Calculated properties

Ti3WMo2B4 (Amm2), neutral N interstitial, 30-atom cell / HSE06 / average DOS within approximately ±0.4 eV of the Fermi level: 0.228 states/eV per atom
Ti8C5O3 (R-3m) / r²SCAN / average DOS within approximately ±0.4 eV of the Fermi level: 0.349 states/eV per atom
L21 Co2MnGa, neutral Mn vacancy (V(Mn)), 32 atoms per supercell / r²SCAN / average DOS within approximately ±0.4 eV of the Fermi level: 0.767 states/eV per atom / spin polarisation near the Fermi level: -23.81 % / cell spin magnetic moment: 37.55 Bohr magnetons / highest spin moment of any atom: 3.104 Bohr magnetons
Fe2Pd9Bi (P4/mmm) / r²SCAN / average DOS within approximately ±0.4 eV of the Fermi level: 0.662 states/eV per atom / spin polarisation near the Fermi level: -40.48 % / highest spin moment of any atom: 3.650 Bohr magnetons
Cu3Au-type MgPt3, neutral Pt on the Mg site (Pt(Mg)), 32 atoms per supercell / r²SCAN / average DOS within approximately ±0.4 eV of the Fermi level: 0.776 states/eV per atom
RhPdCuIn (F-43m), Zn atom occupying an In lattice site (Zn(In)), Zn doping level: 25% / TASK (remark: doubtful) / average DOS within approximately ±0.4 eV of the Fermi level: 0.427 states/eV per atom
PdNiCuIn2 (P3m1) / r²SCAN / average DOS within approximately ±0.4 eV of the Fermi level: 0.461 states/eV per atom
Zr2Pd4ZnAl (P-3m1) / HSE06 / average DOS within approximately ±0.4 eV of the Fermi level: 0.480 states/eV per atom
W3VS7Se (P3m1), neutral W vacancy (Vac(W)) (site 3 of 3), 36 atoms per supercell / rVV10 / average DOS within approximately ±0.4 eV of the Fermi level: 0.321 states/eV per atom / spin polarisation near the Fermi level: -14.92 % / cell spin magnetic moment: 2.57 Bohr magnetons / highest spin moment of any atom: 0.778 Bohr magnetons
Pd4AuIn3 (P4/mmm), neutral Au on the In site (Au(In)) (site 2 of 3), 32 atoms per supercell / rMS-RPBEl / average DOS within approximately ±0.4 eV of the Fermi level: 0.364 states/eV per atom
TiCrCo2 (P4/mmm) / PBEsol / average DOS within approximately ±0.4 eV of the Fermi level: 0.721 states/eV per atom / spin polarisation near the Fermi level: 46.71 % / highest spin moment of any atom: 2.111 Bohr magnetons
Heusler ZrNi2In (Fm-3m) / mBEEF / average DOS within approximately ±0.4 eV of the Fermi level: 0.703 states/eV per atom
Y5Bi4Se (I4/m), neutral Y vacancy (V(Y)) (next to 4 Bi and 2 Se), 30 atoms per supercell / HSE06 / average DOS within approximately ±0.4 eV of the Fermi level: 0.123 states/eV per atom
PtTeSe4 (C2/m), P atom occupying a Se lattice site (P(Se)) (2-fold site), 1 in every 24 substituted / optB88-vdW / average DOS within approximately ±0.4 eV of the Fermi level: 0.357 states/eV per atom
LiBa4Ru3O12 (Im-3m), neutral O vacancy (V(O)) (next to 1 Li and 1 Ru), 40 atoms per supercell / PBEsol (remark: not the ground state; doubtful: the cells may be in different spin or electronic states, so their differences needn't come from the stated change) / average DOS within approximately ±0.4 eV of the Fermi level: 0.533 states/eV per atom / spin polarisation near the Fermi level: 23.12 % / cell spin magnetic moment: 5.238 Bohr magnetons / highest spin moment of any atom: 0.906 Bohr magnetons
VHf4TaC6 (P1), neutral V-on-Hf antisite (site 3 of 4), 36-atom cell / r²SCAN / average DOS within approximately ±0.4 eV of the Fermi level: 0.324 states/eV per atom
VRh6Al (P4/mmm) / PBEsol / average DOS within approximately ±0.4 eV of the Fermi level: 0.831 states/eV per atom
HfPtSi2 (Pmn21) / r²SCAN / average DOS within approximately ±0.4 eV of the Fermi level: 0.316 states/eV per atom
ZrNbCu2Si4 (P4mm), neutral Cu on the Si site (Cu(Si)) (next to 4 Cu and 4 Zr), 32 atoms per supercell / r²SCAN / average DOS within approximately ±0.4 eV of the Fermi level: 0.326 states/eV per atom
TiTa3W2N6 (P3m1), neutral W vacancy (V(W)) (site 1 of 2), 48 atoms per supercell / r²SCAN / average DOS within approximately ±0.4 eV of the Fermi level: 0.227 states/eV per atom / spin polarisation near the Fermi level: -27.21 % / cell spin magnetic moment: 2.705 Bohr magnetons / highest spin moment of any atom: 0.387 Bohr magnetons
Sc5PdNi4 (P4/mmm), neutral Ni vacancy (V(Ni)) (site 1 of 2), 40 atoms per supercell / EV93 / average DOS within approximately ±0.4 eV of the Fermi level: 0.720 states/eV per atom
HfZr2TiN4 (P4mm), W atom occupying a Zr lattice site (W(Zr)) (site 1 of 2), 1 in every 8 substituted / HSE06 / average DOS within approximately ±0.4 eV of the Fermi level: 0.284 states/eV per atom
GeSiCSn (Pm) / r²SCAN+SOC / average DOS within approximately ±0.4 eV of the Fermi level: 0.137 states/eV per atom
Sc5RuAu4 (P4/mmm), Lu atom occupying a Sc lattice site (Lu(Sc)) (site 1 of 3), Lu doping level: 5% / HSE12 (remark: doubtful: the k-mesh, or the interpolation on it, may be too coarse) / average DOS within approximately ±0.4 eV of the Fermi level: 0.439 states/eV per atom
Sc2Cu4AlGa5 (Cmmm) / optB86b-vdW / average DOS within approximately ±0.4 eV of the Fermi level: 0.310 states/eV per atom
PtAl4Si (R-3m) / optB88-vdW / average DOS within approximately ±0.4 eV of the Fermi level: 0.329 states/eV per atom
SrAuSi (P-6m2) / HSE06 (remark: doubtful) / average DOS within approximately ±0.4 eV of the Fermi level: 0.425 states/eV per atom
Fr2CuF5 (P4/mmm), neutral F vacancy (V(F)) (5-fold site), 32 atoms per supercell / r²SCAN+D4 / average DOS within approximately ±0.4 eV of the Fermi level: 0.078 states/eV per atom / spin polarisation near the Fermi level: -57.09 % / cell spin magnetic moment: 7 Bohr magnetons / highest spin moment of any atom: 1.173 Bohr magnetons
BaRh6Si4 (P-6m2), Pb atom occupying a Si lattice site (Pb(Si)) (9-fold site), 1 in every 12 substituted / optB88-vdW / average DOS within approximately ±0.4 eV of the Fermi level: 0.414 states/eV per atom
SrZn3Sb3 (R-3), Pb substituting for Sb, 1 in 12 / mBEEF / average DOS within approximately ±0.4 eV of the Fermi level: 0.350 states/eV per atom
Pt2In3 (P-3m1), Pb atom occupying an In lattice site (Pb(In)) (6-fold site), 1 in every 18 substituted / r²SCAN+SOC / average DOS within approximately ±0.4 eV of the Fermi level: 0.253 states/eV per atom
Ru2RhAl3 (P-3m1), neutral Ru vacancy (V(Ru)), 36 atoms per supercell / r²SCAN / average DOS within approximately ±0.4 eV of the Fermi level: 0.446 states/eV per atom